optB88-vdW//rev-vdW-DF2 run on splitting of an adsorbed C2H4 molecule into 2 CH2 adspecies on Ir(211) (remark: not checked against measurements) finished: reaction energy for separately adsorbed reactants and products = -0.18 eV
rev-vdW-DF2 run on reaction MoH2(Cp)* → MoH2* + (Cp)* on Mo(110) (remark: this method puts whole depositions too far uphill) finished: reaction energy for separately adsorbed reactants and products = 0.02 eV
r2SCAN+rVV10 run on amorphous HfO2 surface bearing 6.7 OH groups per nm², reaction OH* + FC6H4NH2 → C6H5FN* + H2O, lateral cell area: 1.19 nm² (remark: not checked against measurements; one patch of a glass that a learned potential made) finished: ΔE, separated reactants → adsorbed products = -0.37 eV, reaction energy from the separated reactants to the separated products = 0.60 eV, reaction energy including product desorption, relative to the separated reactants, with the surface annealed = 0.23 eV, desorption energy of the gaseous by-product = 0.97 eV
rev-vdW-DF2 run on the reaction SiI2N(C(CH3)(NCH3))(CH3)* → Me-amd* + SiI2* on Ru/Si-terminated CsCl-type RuSi(110), Me-amd: N,N'-dimethylacetamidinate (remark: not checked against measurements) finished: reaction energy for separately adsorbed reactants and products = 0.27 eV
rev-vdW-DF2 run on reaction (CH3)2NNH2* + O* → CH3N(CH2)NH2* + OH* on the Ru(0001) surface (remark: not checked against measurements) finished: reaction energy for separately adsorbed reactants and products = 0.23 eV
RPBE//rev-vdW-DF2 run on the reaction cyclo[C(CHCH)CCHCHCH]* + O* → cyclo[C(CCH)CCHCHCH]* + OH* on Rh(211) (remark: not checked against measurements) finished: reaction energy for separately adsorbed reactants and products = -0.30 eV
rev-vdW-DF2//r2SCAN+rVV10 run on methyl-terminated amorphous SiO2 with residual OH (2.8 Si-CH3 and 1.4 OH per nm²), a model of SiOCH, reaction Hthd → thd* + H* (by O-H scission, opening one of the surface's Si-O bonds; Hthd = 2,2,6,6-tetramethyl-3,5-heptanedione (enol)), lateral cell area: 1.45 nm² (remark: not checked against measurements; one patch of a glass that a learned potential made; the slab may have a lower form) finished: ΔE, separated reactants → adsorbed products = 0.30 eV
rev-vdW-DF2//r2SCAN+rVV10 run on bare amorphous InGaZnO4, etch step HBr(g) → Br (on 2 Zn) + H (on 1 O) (HBr splitting its H-Br bond, starting over Ga and O), 1.16 nm² cell (remark: not checked against measurements; one patch of a glass that a learned potential made) finished: energy of the product relative to the separated reactants = -2.47 eV
rev-vdW-DF2//r2SCAN+rVV10 run on TiN(100) (clean surface), reaction RuO4 → RuO3* + O* at a full inhibitor layer of trimethoxy(propyl)silane (bound by Si(nPr)(OMe)3 → SiC5H13O2* + CH3O*; 1.7 per nm²), less one molecule per cell,, lateral cell area: 1.78 nm² (remark: not checked against measurements; its electronic state is in doubt; other bonds change too) finished: ΔE, separated reactants → adsorbed products = -7.74 eV
HSE06-D3(BJ)//r2SCAN+rVV10 run on NH2/NH-terminated amorphous Si3N4 (4.3 NH2/nm², 4.3 NH/nm²), reaction N-H* + MoO2Cl2 → N-MoO2Cl* + HCl at a full inhibitor layer of butyltrihydroxysilane (bound by Si(nBu)(OH)3 + NH2* → SiC4H11O3* + NH3; 3.4 per nm²), lateral cell area: 1.16 nm² (remark: not checked against measurements; its edge-sharing tetrahedra may be unusually reactive; one patch of a glass that a learned potential made; other bonds change too; the slab has a lower form) finished: ΔE, separated reactants → adsorbed products = 0.45 eV
optB88-vdW//rev-vdW-DF2 run on Si3H8(a) → SiH3SiH2SiH2(a) + H(a) on the Si-terminated (111) face of CoSi2 (remark: not checked against measurements; an adsorbed state has a lower form, perhaps behind a barrier; a pose with a barely broken bond is lower) finished: reaction energy for separately adsorbed reactants and products = -0.84 eV
r2SCAN+rVV10//rev-vdW-DF2 run on surface decomposition of Cu(C2H4)* to Cu* + C2H4* over Cu(111) (remark: this method puts whole depositions too far uphill) finished: reaction energy for separately adsorbed reactants and products = 0.59 eV
RPBE//rev-vdW-DF2 run on reaction iPr-amd* → CH3CH(CH3)NC(CH2)NCH(CH3)CH3* + H* on Si-terminated NiSi2(111), iPr-amd: N,N'-diisopropylacetamidinate (remark: not checked against measurements) finished: reaction energy for separately adsorbed reactants and products = 0.30 eV
r2SCAN+rVV10 run on germanium (100) surface, 2×1 dimer reconstruction, with one hydrogen atom on each dimer atom, reaction Ge-H* + PCl3 → Ge-Cl* + PHCl2, lateral cell area: 1.28 nm² (remark: not checked against measurements) finished: ΔE, separated reactants → adsorbed products = -0.75 eV, reaction energy from the separated reactants to the separated products = -0.44 eV, desorption energy of the gaseous by-product = 0.31 eV
r2SCAN+rVV10//rev-vdW-DF2 run on the reaction cyclo[C(CH2CH3)(SiCl)CHCHCHCH]* → (EtCp)* + SiCl* on Si-terminated IrSi(011) (axes b < a < c) (remark: not checked against measurements) finished: reaction energy for separately adsorbed reactants and products = 0.17 eV
r2SCAN+rVV10//rev-vdW-DF2 run on N–Si bond scission in SiN* to give N* and Si* on Al-terminated γ-TiAl(110) (remark: not checked against measurements; the slab's lower magnetic state isn't used) finished: reaction energy for separately adsorbed reactants and products = -0.17 eV
rev-vdW-DF2//r2SCAN+rVV10 run on otherwise clean Si(001) 2×1 surface with one Ge atom in the nearest equivalent outermost-layer site not bonded to the site, reaction SiH2* → SiH* + H* (decomposition of an adsorbed fragment; the group's H moves to a surface Si atom that is two bonds from its site) bridging the two atoms of one dimer (Si and Si), 2.36 nm² slab cell (remark: not checked against measurements; the path was followed in a higher electronic state) finished: ΔrE = 0.17 eV
optB88-vdW//r2SCAN+rVV10 run on clean W(110), reaction Hf(OiPr)4 → Hf(OiPr)3* + OiPr* (Hf(OiPr)4 = tetraisopropoxohafnium) at a full inhibitor layer of aniline (bound by aniline → C6H6N* + ½ H2; 2.0 per nm²), less one molecule per cell,, lateral cell area: 1.48 nm² (remark: not checked against measurements) finished: ΔE, separated reactants → adsorbed products = -2.55 eV
r2SCAN+rVV10//rev-vdW-DF2 run on COH* → CO* + H* on Al/Ir-terminated IrAl(110) (remark: not checked against measurements) finished: reaction energy for separately adsorbed reactants and products = -1.59 eV
optB88-vdW//rev-vdW-DF2 run on decomposition of adsorbed SiBr2Cl to adsorbed SiBr2 and adsorbed Cl on the silicon-terminated (10-11) face of hexagonal MoSi2 (remark: not checked against measurements; the surface itself rearranges) finished: reaction energy for separately adsorbed reactants and products = -0.82 eV
RPBE//rev-vdW-DF2 run on reaction Al(CH3CH(CH2)CH3)2(CH3CH(CH3)O)* → Al(CH3CH(CH2)CH3)2* + CH3CH(CH3)O* on Al-terminated Al3Ti(110) (remark: this method puts whole depositions too far uphill) finished: reaction energy for separately adsorbed reactants and products = -0.09 eV
RPBE//rev-vdW-DF2 run on dissociation of Ta(CH3)3Cl2* into Ta(CH3)3Cl* and Cl* on N-terminated ε-TaN(10-11) (remark: this method puts whole depositions too far uphill) finished: reaction energy for separately adsorbed reactants and products = -1.46 eV
rev-vdW-DF2//r2SCAN+rVV10 run on amorphous Ta2O5 surface bearing 4.7 OH groups per nm², reaction C4H12NOSi* + H2O → C4H13NOSi + OH* at a full inhibitor layer of bis(dimethylamino)dimethylsilane (bound by SiMe2(NMe2)2 + H* → SiC4H12N* + C2H7N; 3.1 per nm²), lateral cell area: 1.27 nm² (remark: r2SCAN+rVV10 missed its lab check on layers' densities and losses; one patch of a glass that a learned potential made; the slab has a lower form) finished: ΔE, separated reactants → adsorbed products = 0.38 eV, reaction energy from the separated reactants to the separated products = 1.01 eV, desorption energy of the gaseous by-product = 0.63 eV
rev-vdW-DF2 on r2SCAN+rVV10 geometries run on amorphous SiOₓ with x = 1.75 (modelled as Si40O70), reaction Si-O + HF → Si-F + H-O of one molecule with one Si-O bond, at one 1.63 Å bond picked as typical, with the attacked Si bonded to 3 O and 1 Si, and the leaving O to 2 Si at an angle of 147° to the bond (remark: the same calculation in r2SCAN+rVV10 missed its lab check on reaction energies; the glass is a bond-switching model; the attacked bond doesn't fully break) finished: energy of reaction from the separated gas molecule and glass, negative when energetically favored = 0.57 eV